{"formula": "formation of the Ta(O)H⁺/O⁻ ion pair in electron collisions with free TaO2H molecules", "xc": "ωB97M-V//ωB97X-D3(BJ)", "remark": "not checked against measurements; a ground state's spin is unsure", "thermochemical threshold at 0 K [eV]": 13.41}
{"formula": "the gas-phase dissociative electron attachment e⁻ + BH(NMe2) → BH⁻ + NMe2", "xc": "ωB97M-V//ωB97X-D3(BJ)", "remark": "not checked against measurements", "thermochemical threshold at 0 K [eV]": 4.44}
{"formula": "CCl2I⁻ + I dissociation channel of electron attachment to an isolated CCl2I2 molecule", "xc": "r2SCAN-D4//ωB97X-D3(BJ)", "remark": "not checked against measurements", "thermochemical threshold at 0 K [eV]": -0.73}
{"formula": "gas-phase reaction e + RhClBr → RhCl + Br⁺ + 2e", "xc": "ωB97M-V//ωB97X-D3(BJ)", "remark": "not checked against measurements", "thermochemical threshold at 0 K [eV]": 14.16}
{"formula": "the gas-phase dissociative ionization e⁻ + Ir(PMe3) → Ir + PMe3⁺ + 2 e⁻", "xc": "PBE0-D3(BJ)//ωB97X-D3(BJ)", "remark": "not checked against measurements; includes a large, rough spin-orbit shift", "thermochemical threshold at 0 K [eV]": 10.30}
{"formula": "e + TeO2Br2 → O + TeOBr2+ + 2e (dissociative ionization, gas phase)", "xc": "ωB97M-V//ωB97X-D3(BJ)", "remark": "not checked against measurements; unsure, as CCSD(T) disagrees", "thermochemical threshold at 0 K [eV]": 11.86}
{"formula": "gas-phase dissociative ionization e⁻ + AsH2(OSiMe3) → AsH2⁺ + OSiMe3 + 2 e⁻", "xc": "PBE0-D3(BJ)//ωB97X-D3(BJ)", "remark": "not checked against measurements", "thermochemical threshold at 0 K [eV]": 12.79}
{"formula": "gas-phase dissociative electron attachment e⁻ + Ru(OMe) → Ru⁻ + OCH3", "xc": "CCSD(T)//ωB97X-D3(BJ)", "remark": "not checked against measurements; an atom's spin-orbit lowering may be too small", "thermochemical threshold at 0 K [eV]": 1.76}
{"formula": "CoBr2⁻ + O dissociation channel of electron attachment to an isolated CoOBr2 molecule", "xc": "PBE0-D3(BJ)//ωB97X-D3(BJ)", "remark": "not checked against measurements", "thermochemical threshold at 0 K [eV]": -0.78}
{"formula": "gas-phase dissociative electron attachment e⁻ + PH2(OtBu) → PH(OtBu) + H⁻", "xc": "PBE0-D3(BJ)//ωB97X-D3(BJ)", "remark": "not checked against measurements", "thermochemical threshold at 0 K [eV]": 2.51}
{"formula": "gas-phase electron-impact dissociative ionization e + CH2=CHCN → H⁺ + CHCHCN + 2e", "case": "parent molecule: acrylonitrile", "xc": "PBE0-D3(BJ)//ωB97X-D3(BJ)", "thermochemical threshold at 0 K [eV]": 18.32}
{"formula": "gas-phase ion-pair formation e⁻ + OtBu → Me2CO⁺ + CH3⁻ + e⁻", "case": "parent molecule: tert-butoxyl radical", "xc": "CCSD(T)//ωB97X-D3(BJ)", "remark": "not checked against measurements", "thermochemical threshold at 0 K [eV]": 9.69}
{"formula": "the gas-phase dissociative ionization e⁻ + InF(OH)2 → InF(OH) + OH⁺ + 2 e⁻", "xc": "r2SCAN-D4//ωB97X-D3(BJ)", "remark": "not checked against measurements", "thermochemical threshold at 0 K [eV]": 16.29}
{"formula": "the gas-phase dissociative ionization e⁻ + Bi(OH)2 → Bi(OH)⁺ + OH + 2 e⁻", "xc": "r2SCAN-D4//ωB97X-D3(BJ)", "remark": "not checked against measurements", "thermochemical threshold at 0 K [eV]": 10.57}
{"formula": "gas-phase dissociative ionization e⁻ + RhH(chd) → Rh(chd)⁺ + H + 2 e⁻", "case": "chd: 1,3-cyclohexadiene", "xc": "r2SCAN-D4//ωB97X-D3(BJ)", "remark": "not checked against measurements", "thermochemical threshold at 0 K [eV]": 8.83}
{"formula": "the gas-phase ion-pair formation e⁻ + GeCl4(NHMe2) → GeCl4⁻ + HNMe2⁺ + e⁻", "xc": "B2GP-PLYP-D3(BJ)//ωB97X-D3(BJ)", "remark": "not checked against measurements", "thermochemical threshold at 0 K [eV]": 6.69}
{"formula": "SbF2⁻ + Br dissociation channel of electron attachment to an isolated SbF2Br molecule", "xc": "r2SCAN-D4//ωB97X-D3(BJ)", "remark": "not checked against measurements", "thermochemical threshold at 0 K [eV]": 1.85}
{"formula": "the gas-phase dissociative ionization e⁻ + InMe3(thf) → InMe2(thf)⁺ + CH3 + 2 e⁻", "case": "thf: tetrahydrofuran", "xc": "B2GP-PLYP-D3(BJ)//ωB97X-D3(BJ)", "remark": "not checked against measurements", "thermochemical threshold at 0 K [eV]": 7.54}
{"formula": "the gas-phase ion-pair formation e⁻ + SiF3(acac) → SiF2(acac)⁺ + F⁻ + e⁻", "case": "acac: acetylacetonato", "xc": "ωB97M-V//ωB97X-D3(BJ)", "remark": "not checked against measurements", "thermochemical threshold at 0 K [eV]": 7.96}
{"formula": "the gas-phase dissociative ionization e⁻ + SiHMeCl2 → SiHCl2⁺ + CH3 + 2 e⁻", "xc": "B2GP-PLYP-D3(BJ)//ωB97X-D3(BJ)", "remark": "not checked against measurements", "thermochemical threshold at 0 K [eV]": 11.64}
{"formula": "e + AlF2Br → Br + AlF2+ + 2e (dissociative ionization, gas phase)", "xc": "B2GP-PLYP-D3(BJ)//ωB97X-D3(BJ)", "remark": "not checked against measurements", "thermochemical threshold at 0 K [eV]": 12.89}
{"formula": "electron-impact cracking of Ir(O2CH)3 gas to Ir(O2CH)2⁺ + O2CH + 2e⁻", "xc": "PBE0-D3(BJ)//ωB97X-D3(BJ)", "remark": "not checked against measurements", "thermochemical threshold at 0 K [eV]": 11.82}
{"formula": "gas-phase ion-pair formation e⁻ + ZrCpMe3 → ZrCpMe2⁺ + CH3⁻ + e⁻", "xc": "B2GP-PLYP-D3(BJ)//ωB97X-D3(BJ)", "remark": "not checked against measurements", "thermochemical threshold at 0 K [eV]": 9.00}
{"formula": "the gas-phase dissociative electron attachment e⁻ + Me2S2 → CH3SSCH2⁻ + H", "case": "parent molecule: dimethyl disulfide", "xc": "ωB97M-V//ωB97X-D3(BJ)", "remark": "not checked against measurements", "thermochemical threshold at 0 K [eV]": 2.58}
{"formula": "the gas-phase dissociative ionization e⁻ + LaH2(OH) → LaH(OH)⁺ + H + 2 e⁻", "xc": "r2SCAN-D4//ωB97X-D3(BJ)", "remark": "not checked against measurements", "thermochemical threshold at 0 K [eV]": 8.04}
{"formula": "gas-phase dissociative electron attachment e⁻ + InF3(NCMe) → InF2(NCMe) + F⁻", "case": "NCMe: acetonitrile", "xc": "ωB97M-V//ωB97X-D3(BJ)", "remark": "not checked against measurements", "thermochemical threshold at 0 K [eV]": 1.45}
{"formula": "the gas-phase dissociative ionization e⁻ + C2F → C2 + F⁺ + 2 e⁻", "case": "parent molecule: fluoroethynyl radical", "xc": "CCSD(T)//ωB97X-D3(BJ)", "remark": "not checked against measurements", "thermochemical threshold at 0 K [eV]": 21.98}
{"formula": "ReCl⁻ + Cl dissociation channel of electron attachment to an isolated ReCl2 molecule", "xc": "CCSD(T)//ωB97X-D3(BJ)", "remark": "not checked against measurements", "thermochemical threshold at 0 K [eV]": 2.70}
{"formula": "gas-phase ion-pair formation e⁻ + Zn(OtBu)2 → Zn(OtBu)⁻ + OtBu⁺ (rearranged) + e⁻", "xc": "PBE0-D3(BJ)//ωB97X-D3(BJ)", "remark": "not checked against measurements", "thermochemical threshold at 0 K [eV]": 7.82}
{"formula": "dissociative ionization of gaseous CH2FCN by electron impact to give rearranged CH2FC⁺, neutral N and 2 outgoing electrons", "case": "parent molecule: fluoroacetonitrile", "xc": "CCSD(T)//ωB97X-D3(BJ)", "thermochemical threshold at 0 K [eV]": 15.47}
{"formula": "gas-phase dissociative electron attachment e⁻ + MoEtCl → MoEt + Cl⁻", "xc": "B2GP-PLYP-D3(BJ)//ωB97X-D3(BJ)", "remark": "not checked against measurements", "thermochemical threshold at 0 K [eV]": 0.94}
{"formula": "gas-phase DEA pathway of Pt(CO)2 with Pt(CO)⁻ as the ionic fragment and CO as the neutral fragment", "xc": "ωB97M-V//ωB97X-D3(BJ)", "remark": "not checked against measurements", "thermochemical threshold at 0 K [eV]": 0.99}